DFT results

With HSE06 ΔSCF on r²SCAN geometries, we obtain for an O atom (neighbours Ga at 1.91 Å (which has 4 O), Ga at 1.96 Å (5 O), Ga at 1.97 Å (3 O), In at 2.47 Å (6 O); 3.25 Å from the defect) at an O vacancy (charge 0; the missing O was bonded to 1 Ga and 3 Zn; nearest metals Ga at 1.5 Å, Zn at 1.5 Å, Zn at 2.6 Å, Zn at 2.7 Å and Ga at 3.6 Å) in amorphous InGaZnO4 (remark: not checked against measurements; a learned potential made the glass) a ΔBE(O 1s) relative to the O mean in the defect-free film of 0.11 eV.
With PBEsol ΔSCF on r²SCAN+rVV10 geometries, we obtain for an O atom (bonded to 2 O) of intact adsorbed O3 on bare Cu(111) (coverage 1.14 per nm²) (remark: not checked against measurements; at best metastable, as a reacted form is lower) a core-level O 1s binding-energy shift (relative to O bonded to 2 O in gaseous O3, after adding the adsorbate-free surface's work function) of -9.98 eV.
Calculations on an O atom (neighbours In at 2.08 Å (which has 5 O), In at 2.12 Å (6 O), In at 2.14 Å (6 O)) in amorphous In2O3 (defect-free, quenched sample 2) with LAK ΔSCF on r²SCAN geometries (remark: not checked against measurements; a learned potential made the glass) yield a ΔBE(O 1s) relative to the O mean in the defect-free film of -0.03 eV.
With HSE06 ΔSCF on r²SCAN geometries, we obtain for the fluorine-aluminum pair (FO–AlSi) in alpha-quartz silicon(IV) oxide (No. 154) (charge 0, atom: O with 1 Si at 1.59 Å and 1 Al at 1.70 Å, 1.7 Å from the defect) (remark: such values missed their lab check) a ΔE_B(O 1s) relative to the perfect crystal of -1.02 eV.